Calculated properties

When the tetragonal PbClI(100) surface (#129) (thickness t = 11.8 Å) is calculated with HSE, the ionization potential is 7.33 eV.
When the monoclinic CdCu$_{2}$GeSSe$_{3}$(010) surface (#8) (thickness t = 8.0 Å) is calculated with HSE, the ionization potential is 6.12 eV.
We ran MS0 on the (11-20) surface of GaBNP (P3m1) (7.9 Å film) and found that its ionization potential is 5.45 eV.
We ran HSE12s on the monoclinic HgRbBr$_{3}$(110) surface (#12) (thickness t = 8.3 Å) and found that its ionization potential is 7.60 eV.
When the rhombohedral TlLaSeTe(11-20) surface (#160) (thickness t = 4.5 Å) is calculated with r²SCAN, the ionization potential is 5.08 eV.
When the trigonal TlMgCsCl$_{6}$(11-20) surface (#149) (thickness t = 13.3 Å) is calculated with r²SCAN, the ionization potential is 7.39 eV.
When the hexagonal MgO(11-20) surface (#186) (thickness t = 8.1 Å) is calculated with BLYP, the ionization potential is 5.29 eV. Measurements on MgO (Fm-3m) find an ionisation energy of 6.7 eV (MIES).
When the tetragonal AlN(110) surface (#136) (thickness t = 13.1 Å) is calculated with GGA-PBEsol, the ionization potential is 5.77 eV. Measurements on AlN (P63mc) find an ionisation energy of 9.5 eV (air-exposed epitaxial film, unchanged after sputter and anneal, synchrotron ARUPS).
We ran GGA-PBEsol on the rhombohedral InScSe$_{2}$(11-20) surface (#160) (thickness t = 9.6 Å) and found that its ionization potential is 4.82 eV.
When the orthorhombic ZrLu$_{2}$O$_{5}$(010) surface (#63) (thickness t = 10.9 Å) is calculated with rev-vdW-DF2, the ionization potential is 6.49 eV.
We ran EV93 on the tetragonal ZnBaSe$_{2}$(101) surface (#84) (thickness t = 8.5 Å) and found that its ionization potential is 5.11 eV.
We ran r²SCAN on the (010) surface of Rb2LiVS4 (Fddd) (16.3 Å film) and found that its ionization potential is 5.29 eV.
We ran GGA-PBEsol on the orthorhombic ZnMg$_{2}$O$_{3}$(100) surface (#36) (thickness t = 9.8 Å) and found that its ionization potential is 5.45 eV.
When a freestanding sheet of monoclinic InBr$_{3}$ (#12) (2-layer) is calculated with r2SCAN+D3(BJ), the ionization potential is 7.58 eV.
When a slab cut parallel to the (11-20) plane of LuFrS$_{2}$ (thickness t ≈ 8 Å (ordered-cell indices), K substitution at the outermost Fr sites) is calculated with HISS, the ionization potential is 5.44 eV.
When the monoclinic SrTeF$_{6}$(100) surface (#12) (thickness t = 8.9 Å) is calculated with LDA, the ionization potential is 7.79 eV.
We ran GGA-PBEsol on the tetragonal Hg$_{3}$STe$_{2}$(100) surface (#119) (thickness t = 8.9 Å) and found that its ionization potential is 4.98 eV.
When a freestanding sheet of rhombohedral LaHCl$_{2}$ (#160) (3-layer) is calculated with rVV10 (remark: doubtful), the ionization potential is 7.70 eV.
We ran HISS on the (010) surface of Ba2CoB2O6 (C2/m) (7.9 Å film) (remark: not the ground state) and found that its ionization potential is 6.45 eV.
When the cubic MgBa$_{2}$H$_{6}$(111) surface (#225) (thickness t = 13.8 Å) is calculated with r²SCAN, the ionization potential is 3.98 eV.
When the monoclinic Pb$_{4}$MgSe$_{5}$(100) surface (#12) (thickness t = 18.3 Å) is calculated with r²SCAN, the ionization potential is 4.53 eV.
When the (11-20) surface of In4AlAs3Sb2 (R3m) (6.5 Å film) is calculated with optPBE-vdW, the ionization potential is 5.05 eV.
When the alpha-Rb$_{2}$Te(010) surface (thickness t = 11.0 Å) is calculated with r²SCAN, the ionization potential is 3.32 eV. When Rb2Te (phase not stated) is measured, the ionisation energy is 3.7 eV (photoemission threshold).
We ran HSE on a 2D sheet of copper(II) tetracyanidoborate and found that its ionization potential is 10.74 eV.
When the (010) surface of Rb2Na3Br5 (C2/m) (6.7 Å film) is calculated with BEEF-vdW, the ionization potential is 5.66 eV.
When the rhombohedral BiLaCa$_{2}$O$_{6}$(11-20) surface (#148) (thickness t = 12.0 Å) is calculated with HISS+SOC, the ionization potential is 7.05 eV.
When the rhombohedral Zn$_{4}$HgSeTe$_{4}$(11-20) surface (#160) (thickness t = 6.4 Å) is calculated with HSE, the ionization potential is 5.75 eV.
We ran vdW-DF2 on a slab cut parallel to the (001) plane of AgRbS$_{3}$ (thickness ≈ 10 Å, indices referred to the ordered cell) and found that its ionization potential is 5.01 eV.
When the trigonal FeRbO$_{6}$I(11-20) surface (#149) (thickness t = 10.1 Å) is calculated with vdW-DF-cx, the ionization potential is 6.02 eV.
When the trigonal Zn$_{2}$MgO$_{3}$(10-10) surface (#164) (thickness t = 10.4 Å) is calculated with TASK, the ionization potential is 4.89 eV.
We ran HSE on the cubic GaYF$_{6}$(001) surface (#225) (thickness t = 12.2 Å) and found that its ionization potential is 10.12 eV.
When a neutral H vacancy in a sheet of LiH2N (48-atom cell) is calculated with LDA, the ionization potential is 4.46 eV.